First-principles data

Within LDA, Cd2ZnHgS4 (Pc) (2 + 2 superlattice) is found to have an E_form of -0.7 eV/atom.
Within r2SCAN, Mg2Sn2SbPAs2 (P1) (1 + 1 superlattice) is found to have an E_form of -0.3 eV/atom.
Al₄PtNi (P4/mmm) (periodic 1/1 multilayer) was studied in HSE06, where its E_form equals -0.7 eV/atom.
Within PBEsol, Cu5Sn (R32) is found to have an E_form of 0.0 eV/atom.
Li₂RbTlTeSe (Pmm2) (periodic 3/3 multilayer) was studied in r2SCAN (remark: doubtful: it includes the strain energy of another functional's geometry), where its E_form equals -1.1 eV/atom.
LiHg2InS4 (I-4) was studied in PBEsol, where its E_form equals -0.6 eV/atom.
MoTeSeF (P2/m) (periodic 1/1 multilayer) was studied in BLYP (remark: doubtful: it includes the strain energy of another functional's geometry), where its E_form equals -0.7 eV/atom.
1T-manganese diselenide was studied in rev-vdW-DF2, where its E_form equals -0.5 eV/atom. In experiments on MnSe2 (Pa-3), the formation enthalpy is -40 kcal/mol, or -0.578 eV/atom.
Within HSE06, Ru₃WTi₂Ta₂ (P4mm) (periodic 2/2 multilayer) is found to have an E_form of -0.6 eV/atom.
Within HSE06, CaScCuSe3 (P21/m) is found to have an E_form of -1.6 eV/atom.
Within RPA@r²SCAN, PtNiMo₂ (Pmm2) (periodic 1/1 multilayer) is found to have an E_form of -0.2 eV/atom.
Fe₃MnHf₄ (P4/mmm) was studied in PBEsol, where its E_form equals -0.3 eV/atom.
CoRuTiSc (P4mm) was studied in AM05 (remark: doubtful: it includes the strain energy of another functional's geometry), where its E_form equals -0.5 eV/atom.
Within PBEsol, Hg₂Zn₃MgTeSSe₄ (Cm) (periodic 1/1 multilayer) is found to have an E_form of -0.5 eV/atom.
TiCaSb₂ (R3̄m) was studied in r2SCAN, where its E_form equals -0.8 eV/atom.
Within AM05, silver indium sulfide (R3m) (remark: doubtful: it includes the strain energy of another functional's geometry) is found to have an E_form of -0.4 eV/atom.
Within HSE06, SnCr₆Ge (P3̄m1) (periodic 2/2 multilayer) is found to have an E_form of 0.9 eV/atom.
Pd₂HfCd (Fm3̄m) was studied in vdW-DF2 (remark: doubtful: it includes the strain energy of another functional's geometry), where its E_form equals -0.5 eV/atom.
Bi₂HgZnSr₂Na₂ (P4̄m2) (periodic 2/2 multilayer) was studied in HSE06, where its E_form equals -0.6 eV/atom.
Fe₃Mn (P4/mmm) was studied in MACE-MPA-0 (machine-learned potential), where its E_form equals 0.1 eV/atom.
ScRbSeS (Pm) (periodic 3/3 multilayer) was studied in PET-OMAD-S (machine-learned potential), where its E_form equals -1.7 eV/atom.
Hf2Fe2Ir2AlGa (P-4m2) (1 + 1 superlattice) was studied in PBEsol, where its E_form equals -0.7 eV/atom.
Within rMS-RPBEl, barium carbide (C2/m) is found to have an E_form of -0.1 eV/atom. In experiments on BaC2 (I4/mmm), the formation enthalpy is -0.259 eV/atom (298.15 K).
W₆CrV (Pmmm) (periodic 1/1 multilayer) was studied in OFR2 (remark: doubtful: it includes the strain energy of another functional's geometry), where its E_form equals 0.0 eV/atom.